First-principles data

When the Ti4ZnN2 (1 3 0) surface in Cmcm is calculated with DFT-r2SCAN, the E_vac − E_F is 3.80 eV. When the Ni3In2Al2 (0 0 1) surface in I4/mmm (spin polarization neglected) is calculated with DFT-r2SCAN, the E_vac − E_F is 4.56 eV. When the La5NSe4 (1 0 3) surface in P-1 is calculated with DFT-r2SCAN, the E_vac − E_F is 2.22 eV. When the Co3Be2Al (01-12) surface in P-3m1 (spin polarization neglected) is calculated with DFT-r2SCAN, the E_vac − E_F is 4.40 eV. We ran DFT-r2SCAN on the Hf4TaC4N (0 0 1) surface in I4/m and found that its E_vac − E_F is 3.17 eV. When the LiPt4CuZnAl (1 1 3) surface in P4/mmm is calculated with DFT-PBEsol, the E_vac − E_F is 4.66 eV. When the (101) surface of Rh5In4Al in C2/m is calculated with r²SCAN+rVV10, the E_vac − E_F is 4.72 eV. When the (310) surface of LaPt3Se4 in Pm-3n is calculated with DFT (LDA), the E_vac − E_F is 4.79 eV. We ran DFT-r2SCAN on the Y4Hf5N10 (1 0 -2) surface in C2/m and found that its E_vac − E_F is 2.30 eV. When the Ru2Ir2Si3As (2 0 -1) surface in P21/c is calculated with DFT-r2SCAN, the E_vac − E_F is 4.88 eV. We ran DFT-r2SCAN on the Co3Ni2Pt (0 0 1) surface in C2/m and found that its E_vac − E_F is 4.80 eV. When the TiTaAl2 (1 0 0) surface in I4/mmm is calculated with DFT-r2SCAN, the E_vac − E_F is 4.10 eV. We ran DFT-r2SCAN on the Co2SiP (1 0 1) surface in P21/c (spin polarization neglected) and found that its E_vac − E_F is 5.02 eV. We ran DFT-r2SCAN on the TbZr2Ru3 (1 0 3) surface in P4/mmm and found that its E_vac − E_F is 3.94 eV. When the MnFe5Al6 (1 3 2) surface in Cmmm is calculated with DFT-r2SCAN, the E_vac − E_F is 4.70 eV. We ran r²SCAN+rVV10 on the RhBiSb (0 0 1) surface in P21/c and found that its E_vac − E_F is 4.51 eV. We ran DFT-r2SCAN on the HoScB4 (11-24) surface in P6/mmm and found that its E_vac − E_F is 3.38 eV. When the cobalt digermanide (1 1 0) surface in Fm-3m (spin polarization neglected) is calculated with DFT-r2SCAN, the E_vac − E_F is 4.78 eV. When the (001) surface of Zr3GaBiN2 in P21/m is calculated with DFT-r2SCAN, the E_vac − E_F is 4.10 eV. When the ScTi3N2 (10-10) surface in P63/mmc is calculated with DFT-r2SCAN, the E_vac − E_F is 3.57 eV. When the LuTa2C3 (1 3 0) surface in Immm is calculated with DFT-r2SCAN, the E_vac − E_F is 3.42 eV. When the (331) surface of Fe8Ga in C2/m is calculated with DFT-r2SCAN, the E_vac − E_F is 4.09 eV. We ran r²SCAN+rVV10 on the RuBi2 (1 2 0) surface in Pnnm and found that its E_vac − E_F is 4.16 eV. When the Hf3Ge (2 1 1) surface in P42/n is calculated with DFT-r2SCAN, the E_vac − E_F is 4.16 eV.